First-principles data

Co6In2CN (Fm-3m, #225) by r²SCAN (remark: doubtful: the cells may be in different spin or electronic states, so their differences needn't come from the stated change) => alloy formation enthalpy from the Pm-3m parent compounds Co3InN and Co3InC -33.65 meV atom⁻¹